Calculated properties

Formula	Space group	Method	Result
Ce2IrIn8	P4/mmm	r2SCAN meta-GGA	Ce-5d N(EF) per eV per Ce atom 0.44; Ce-4f N(EF) per eV per Ce atom 0.83; Ir-5d N(EF) per eV per Ir atom 0.34; In-5s N(EF) per eV per In atom 0.056; In-5p N(EF) per eV per In atom 0.22
Hf3 N1 Ta1	Pm-3m	r2SCAN meta-GGA	shear modulus μ 102 GPa; elastic modulus (E) 257 GPa; lateral contraction ratio ν 0.26; density 13.9 g cm⁻³; bulk modulus of elasticity 176 GPa; universal elastic anisotropy index 0.23
CuMgMn3O8	C2/m	r2SCAN+U	hull distance 64 meV atom⁻¹; density 4.43 g cm⁻³
Si2 Y3 Zn1	Pnma	r2SCAN meta-GGA	plasma frequency 1.76 eV; rms band velocity at the Fermi level 2.52 ×10⁵ m/s; ρλ 42.4 ×10⁻¹⁶ Ω m²; minimum plasma frequency 1.30 eV; maximum Drude plasma frequency 2.43 eV; ρ0λ along the best axis 22.2 ×10⁻¹⁶ Ω m²